compound & case & theory & remark & attractive force drawing Br back to the surface after 23.08 fs [eV/Å] & attractive force drawing Br back to the surface after 43.15 fs [eV/Å] & attractive force drawing Br back to the surface after 69.83 fs [eV/Å] & attractive force drawing Br back to the surface after 100.22 fs [eV/Å] & attractive force drawing Br back to the surface after 128.87 fs [eV/Å] & attractive force drawing Br back to the surface after 164.87 fs [eV/Å] \\
\hline
molybdenum (110) (clean starting surface, added bromine coverage 10.7 nm⁻²) & recoil ejection of Br from the surface, one trajectory with 2.502 eV imparted along the outward normal to the topmost atom, Br, held to the surface by 1 Br-Mo bond, 0.84 nm² surface cell at 0 K & r2SCAN molecular dynamics & the fragment may still share charge with the slab where its flight was stopped & 0.74 & 0.81 & 0.72 & 0.54 & 0.47 & 0.30 \\